{"compound": "glassy InGaZnO4", "system": "O atom (bonded to 2 In and 1 Zn; 3.27 Å from the defect) at an O vacancy holding one H (charge -1; as H on metal; the missing O was bonded to 2 Ga and 2 Zn; nearest metals Zn at 2.0 Å, Ga at 2.0 Å, Zn at 2.0 Å, Ga at 2.4 Å and Zn at 3.3 Å)", "method": "HSE06 on r2SCAN geometries", "remark": "such values missed their lab check; a learned potential made the glass; metals trap two of the electrons, and in HSE06 such forms are almost never as stable as charge +1", "¹⁷O quadrupole coupling C_Q (eQV_zz/h) [MHz]": 5.10}